Simulation summary

GGA-PBEsol run on orthorhombic SnGaInLa (Pmmm, #47) (remark: doubtful) finished: mean Fermi velocity = 5.838 10⁵ m/s
BLYP run on tetragonal GaAu2Mg (P4/mmm, #123) (remark: doubtful) finished: mean Fermi velocity = 11.85 10⁵ m/s
HSEsol+SOC run on hexagonal InPd (P63/mmc, #194) (remark: doubtful) finished: mean Fermi velocity = 9.744 10⁵ m/s
r²SCAN run on tetragonal ZrS (P4/nmm, #129), ε_biax = +1% in the (001) plane (remark: doubtful) finished: mean Fermi velocity = 4.883 10⁵ m/s
AM05 run on trigonal ZrMg (P-3m1, #164) (remark: doubtful) finished: mean Fermi velocity = 3.113 10⁵ m/s
LDA run on hexagonal RuBaTe (P-6m2, #187) (remark: doubtful) finished: mean Fermi velocity = 2.777 10⁵ m/s
LAK run on orthorhombic CuSe (Pmmn, #59), using the CuTe cell parameters (remark: doubtful) finished: mean Fermi velocity = 4.389 10⁵ m/s
LDA run on cubic RhIrLa2 (Fm-3m, #225) (remark: doubtful) finished: mean Fermi velocity = 3.466 10⁵ m/s
GGA-PBEsol run on Ag2ZnSn (Cmmm) (remark: doubtful) finished: mean Fermi velocity = 9.564 10⁵ m/s
LDA run on PdAu3 (I4/mmm) (remark: doubtful) finished: mean Fermi velocity = 9.467 10⁵ m/s
r²SCAN run on W2RuNi (Pmm2), +2% uniaxial strain along [001] finished: mean Fermi velocity = 3.516 10⁵ m/s, energy relative to the unstrained cell = 5.277 meV/atom, uniaxial stress, positive in tension = 6.226 GPa
OFR2 run on tetragonal AlCaBa2 (P4/mmm, #123), using the Sr2CaAl cell parameters (remark: doubtful) finished: mean Fermi velocity = 3.083 10⁵ m/s
LDA run on HfPd (P4/nmm) (remark: doubtful) finished: mean Fermi velocity = 2.563 10⁵ m/s
HSE03 run on L12 Cu3Pd (remark: doubtful) finished: mean Fermi velocity = 8.283 10⁵ m/s
r²SCAN run on orthorhombic RbAs (Cmcm, #63) (remark: doubtful: the k-mesh, or the interpolation on it, may be too coarse) finished: mean Fermi velocity = 4.519 10⁵ m/s
HSE06 run on Sn2CuIn (P4/mmm) (remark: doubtful) finished: mean Fermi velocity = 11.44 10⁵ m/s